a-InGaZnO4 (cooling rate 270 K/ps), O atom (bonded to 2 In and 1 Ga; 1.81 Å from the defect) at an O vacancy (charge +2; the missing O was bonded to 1 In, 1 Ga and 1 Zn; nearest metals In at 1.9 Å, Zn at 2.0 Å, Ga at 2.5 Å, Ga at 3.1 Å and Ga at 3.3 Å) | LAK on r²SCAN geometries (remark: such values missed their lab check; a learned potential made the glass) | ¹⁷O quadrupolar coupling constant C_Q 5.26 MHz